Simulation summary

| formula | space group | theory | result |
|---|---|---|---|
| Ta4Co3Au2 | I4/mcm | r2SCAN | volume 15.3 Å³ per atom |
| W4Mo | I4/m | r2SCAN | bulk modulus 311 GPa |
| Fe2Ag3B | P-3m1 | r2SCAN | bulk modulus 118 GPa |
| La3In2Al3O12 | Ia-3d | r2SCAN | binding energy of a hydrogen-like donor 67.67 meV; orbital radius of a hydrogen-like donor 8.4 Å; static permittivity that screens a point charge 12.8 |